Simulation summary

| Crystal | System | Functional | Remark | Infrared intensity (per cell, summed over both in-plane directions) [km/mol] |
|---|---|---|---|---|
| amorphous SiO2 with 4.1 OH per nm² | band of the rock of CH3 bonded to N (mixed with the umbrella of CH3 bonded to Si; the highest in wavenumber of 4 such; one mode per cell) at the reacting site before the step O-H* + O-SiMe2(NMe2)* → (O)2SiMe2* + HNMe2 (earlier: SiMe2(NMe2)2 binds at O-H and loses NMe2 as HNMe2), 1.5 nm² cell | GGA-PBEsol | not checked against measurements; one small patch, and a learned potential made the glass; rough, from few k-points | 23 |